Calculations on a neutral sulfur vacancy (V_S) (next to 1 Hg, 2 Mg and 1 Zn) in Mg2HgZn3S6 (Cm, no. 8) (36-atom simulation cell) with DFT-HSE06 yield a mean outward shift of the defect site's first shell of neighbours of -0.179 Å and a largest shift of a host atom of 1.163 Å. With DFT-r2SCAN, we obtain for a neutral oxygen vacancy (V_O) (next to 1 In and 1 Sb) in Ba3InSb2O9 (P-3m1, no. 164) (45-atom simulation cell) a mean outward shift of the defect site's first shell of neighbours of -0.092 Å and a largest shift of a host atom of 0.445 Å. With DFT-r2SCAN, we obtain for a neutral scandium-on-barium antisite defect (Sc_Ba) in BaSc2Pt2 (I4/mmm, no. 139) (25-atom simulation cell) a mean outward shift of the defect site's first shell of neighbours of -0.069 Å and a largest shift of a host atom of 0.077 Å. With DFT-r2SCAN, we obtain for a neutral silicon-on-tin antisite defect (Si_Sn) (next to 1 Ge, 1 Si and 2 Sn) in Sn5Ge4Si3 (Cm, no. 8) (36-atom simulation cell) a mean outward shift of the defect site's first shell of neighbours of -0.175 Å and a largest shift of a host atom of 0.185 Å. Calculations on a neutral gallium-on-antimony antisite defect (Ga_Sb) (site 1 of 2) in Ga2PSb (P1, no. 1) (32-atom simulation cell) with DFT-r2SCAN yield a mean outward shift of the defect site's first shell of neighbours of -0.147 Å and a largest shift of a host atom of 0.241 Å. With DFT-PBEsol, we obtain for a neutral copper-on-nickel antisite defect (Cu_Ni) (site 6 of 7) in CoNi14Cu (Amm2, no. 38) (48-atom simulation cell) a mean outward shift of the defect site's first shell of neighbours of 0.012 Å and a largest shift of a host atom of 0.013 Å. Calculations on a neutral fluorine vacancy (V_F) in Cs2CaMnF6 (Fm-3m, no. 225) (30-atom simulation cell) with DFT-r2SCAN yield a mean outward shift of the defect site's first shell of neighbours of -0.012 Å and a largest shift of a host atom of 0.050 Å. Calculations on a neutral P-on-Pd antisite in Rb2PdP2 (Cmcm) (30-atom cell) with DFT-HSE06 yield a mean outward shift of the defect site's first shell of neighbours of 0.171 Å and a largest shift of a host atom of 0.824 Å. With DFT-r2SCAN, we obtain for a neutral Ti vacancy (next to 6 C) in Ti4C3O (R-3m) (32-atom cell) a mean outward shift of the defect site's first shell of neighbours of 0.068 Å and a largest shift of a host atom of 0.075 Å. Calculations on a neutral zinc-on-platinum antisite defect (Zn_Pt) (7-fold site) in Ba3Pt4Zn7 (P-1, no. 2) (28-atom simulation cell) with DFT-r2SCAN yield a mean outward shift of the defect site's first shell of neighbours of 0.010 Å and a largest shift of a host atom of 0.053 Å. With DFT-r2SCAN, we obtain for a neutral tantalum-on-platinum antisite defect (Ta_Pt) in TaRu2Pt (P4/mmm, no. 123) (32-atom simulation cell) a mean outward shift of the defect site's first shell of neighbours of 0.023 Å and a largest shift of a host atom of 0.102 Å. Calculations on a neutral tin vacancy (V_Sn) in ScNiSn (P-62m, no. 189) (27-atom simulation cell) with DFT-r2SCAN yield a mean outward shift of the defect site's first shell of neighbours of 0.077 Å and a largest shift of a host atom of 0.146 Å.